compound  space group  case  observed  method  remark  result
CsK2Sb  Fm-3m  (110) surface, 12.1 Å film  CsK2Sb (cubic, Fm-3m): band gap 1.0 eV (p-type photocathode)  HSEsol  -  calculated smallest direct gap 0.867 eV
Hf5 In2  C2/m, no. 12  -  -  PBEsol  -  lattice constant a 13.65 Å; lattice constant b 3.101 Å; lattice constant c 7.642 Å; density 12.46 g/cm³; mean distance to the nearest neighbour 3.046 Å; β of the conventional cell 112.4 °
Co6 Hf2 Si6 Zr1  C2/m, no. 12  -  -  r2SCAN  -  density of states within about 0.4 eV of the Fermi level 0.481 states/eV per atom
MgSc2SnO6  P-3m1  (10-10) surface, 5.8 Å film  -  r²SCAN+D3(BJ)-ATM  -  calculated band gap 2.08 eV
C2 Cl1 F1 La2 N4  Pm, no. 6  -  -  AM05  -  volume 15.1 Å³/atom
Se3 Sn1  P2_1/m, no. 11  (100) surface plane, 11.2 Å film  -  HSE06  -  electron affinity 4.44 eV
As1 Au2 O8 P1  C2, no. 5  -  -  N12  doubtful: it relaxed to a cell whose proportions differ from the given one's by over 8%  formation energy -1.03 eV/atom
Ni1 Pt1 Si2 Ti2  R3m, no. 160  Nb_Ti center (10-fold site), 1 in 8  -  HSE06  -  calculated widest gap near the Fermi level 1.122 eV; calculated gap between filled and empty levels 0.000 eV
Hf5 In3  P6_3/mcm, no. 193  neutral Hf_i center, 32-atom cell  -  PBEsol  -  density of states within about 0.4 eV of the Fermi level 0.884 states/eV per atom
MnPt2Ni4  P-1  -  -  PBEsol  -  volume 12.2 Å³/atom
BaCaZn2Ge2  P-3m1  neutral Ca-on-Ba antisite, 24-atom cell, from the pure elements  -  LDA  doubtful: it includes the strain energy of another functional's geometry  formation energy 0.52 eV
BeCd3Te4  I-42m  -  -  HSE06  -  calculated widest gap near the Fermi level 2.041 eV; calculated gap between filled and empty levels 2.041 eV